Calculated properties

Mn-substituted polar orthorhombic Hf0.5Zr0.5O2 with Mn on 6.25% of cation sites and 3.12% of the O sites vacant to compensate it, stress-free, one quasi-random Hf15Zr15Mn2O62 cell, lowest unconstrained path found for polarization reversal in 32 formula units by PBEsol (remark: not checked against measurements) → energy barrier for polarization reversal 34.1 meV per formula unit